First-principles data

## BaSO3 in P21/m
HSE06+BSE results
binding energy of the lowest direct exciton: 1.046 eV
energy of the lowest bright exciton: 4.877 eV
refractive index at 589 nm with excitons: 1.872